CsMn2P2 [I4/mmm] | r²SCAN | unsigned quadrupole coupling constant (QCC) of Mn 39.9 MHz | frequency of the uppermost Mn NQR line 12.0 MHz | main component Vzz of the EFG tensor at P 2.22 ×10²¹ V/m² | asymmetry parameter η of the P EFG tensor 0.00
Ca1 Mo2 O8 Pb1 [P-3m1, No. 164] | r²SCAN shifted to the HSE06 gap with spin–orbit coupling | n(0) 1.94 | optical dielectric constant 3.78 | n at 589 nm 2.00 | optical birefringence (λ → ∞) 0.011 | birefringence at 589 nm 0.001 | constringence 25
Pd2 Ta5 [I4/mmm, No. 139] | r²SCAN | ε2^inter(3 eV) 18 | ε2^inter(5 eV) 14
Bi4 La1 Pd15 [P4/mmm, No. 123] | r²SCAN | electronic DOS at the Fermi energy 0.53 per eV per atom
Cu3 La2 Zn5 [P-4m2, No. 115] | r²SCAN | optical dielectric constant (real part, 633 nm) -12 | dielectric loss factor ε″ at 633 nm wavelength 16
Lu2 O6 Sr3 [I4/mmm, No. 139] | r²SCAN | in-plane (ab) hole effective mass 1.4 m_0
Cu9 Sc2 Zr1 [R-3m, No. 166] | r²SCAN | incompressibility 134 GPa
Br2 Ni1 [R-3m, No. 166] | r²SCAN+U+rVV10 | in-plane (ab) hole effective mass 1.5 m_0
As1 Ca2 Pd4 Sn3 [P-4m2, No. 115] | r²SCAN | N_3d(EF) of Ca in states/(eV·Ca atom) 0.33 | N_4d(EF) of Pd in states/(eV·Pd atom) 0.27 | N_5s(EF) of Sn in states/(eV·Sn atom) 0.071 | N_5p(EF) of Sn in states/(eV·Sn atom) 0.58 | N_4s(EF) of As in states/(eV·As atom) 0.093 | N_4p(EF) of As in states/(eV·As atom) 0.39
P4 Ta1 [C2/c, No. 15] | r²SCAN | optical dielectric constant (real part, 633 nm) 9.0 | dielectric loss factor ε″ at 633 nm wavelength 13
Ga9 Pt2 Sc3 [Immm, No. 71] | r²SCAN | perceptual lightness L* 80 | color coordinate a* 1 | CIELAB b* (+ yellow, − blue) 0.00 | chroma C* 1
Au2 Pd7 Sr3 [R-3m, No. 166] | r²SCAN | ε2^inter(0.5 eV) 31 | ε2^inter(0.75 eV) 22 | ε2^inter(1 eV) 26 | ε2^inter(1.25 eV) 40 | ε2^inter(1.5 eV) 33 | ε2^inter(2 eV) 20